Simulation summary

gas-phase ion-pair formation e⁻ + ZrCp → Zr⁺ + Cp⁻ + e⁻ / B2GP-PLYP-D3(BJ)//ωB97X-D3(BJ) (remark: not checked against measurements; a ground state's spin is unsure; an atom's spin-orbit lowering may be too small) / thermodynamic threshold (T = 0 K): 8.78 eV
dissociative electron attachment to gas-phase Sb(SiH$_{3}$) giving SiH$_{3}$⁻ and Sb / ωB97M-V//ωB97X-D3(BJ) (remark: not checked against measurements) / thermodynamic threshold (T = 0 K): 0.80 eV
electron attachment to an isolated Ir(NH$_{2}$)$_{3}$ molecule with dissociation into neutral Ir(NH$_{2}$)$_{2}$ and the NH$_{2}$⁻ anion / PBE0-D3(BJ)//ωB97X-D3(BJ) (remark: not checked against measurements; includes a large, rough spin-orbit shift) / thermodynamic threshold (T = 0 K): 2.89 eV
the gas-phase dissociative ionization e⁻ + Y(vinyl)Cl2 → YCl2⁺ + C2H3 + 2 e⁻ / ωB97M-V//ωB97X-D3(BJ) (remark: not checked against measurements) / thermodynamic threshold (T = 0 K): 10.15 eV
the gas-phase ion-pair formation e⁻ + SiHMe2 → SiHMe⁺ + CH3⁻ + e⁻ / CCSD(T)//ωB97X-D3(BJ) (remark: not checked against measurements) / thermodynamic threshold (T = 0 K): 11.03 eV
the gas-phase dissociative electron attachment e⁻ + GeF3I → GeF3⁻ + I / B2GP-PLYP-D3(BJ)//ωB97X-D3(BJ) (remark: not checked against measurements) / thermodynamic threshold (T = 0 K): -0.97 eV
gas-phase ion-pair formation e⁻ + Hf(NMe2)2(OH) → Hf(NMe2)(OH)⁺ + NMe2⁻ + e⁻ / ωB97M-V//ωB97X-D3(BJ) (remark: not checked against measurements) / thermodynamic threshold (T = 0 K): 9.33 eV
gas-phase dissociative ionization e⁻ + Nb(NtBu)F3 → Nb(NtBu)F2⁺ + F + 2 e⁻ / ωB97M-V//ωB97X-D3(BJ) (remark: not checked against measurements) / thermodynamic threshold (T = 0 K): 13.81 eV
reaction CH$_{3}$OO(g) + e⁻ → O$_{2}$⁻(g) + CH$_{3}$⁺(g) + e⁻, parent molecule: methylperoxyl radical / B2GP-PLYP-D3(BJ)//ωB97X-D3(BJ) (remark: not checked against measurements) / thermodynamic threshold (T = 0 K): 10.59 eV
the gas-phase ion-pair formation e⁻ + HfCp2Cl2 → HfCp2Cl⁺ + Cl⁻ + e⁻ / B2GP-PLYP-D3(BJ)//ωB97X-D3(BJ) (remark: not checked against measurements) / thermodynamic threshold (T = 0 K): 7.07 eV
gas-phase dissociative electron attachment e⁻ + MgMe(OH) → Mg(OH)⁻ + CH3 / PBE0-D3(BJ)//ωB97X-D3(BJ) (remark: not checked against measurements) / thermodynamic threshold (T = 0 K): 1.48 eV
gas-phase dissociative electron attachment e⁻ + GaMe2(CH2tBu) → GaMe2 + CH2tBu⁻ / ωB97M-V//ωB97X-D3(BJ) (remark: not checked against measurements) / thermodynamic threshold (T = 0 K): 3.01 eV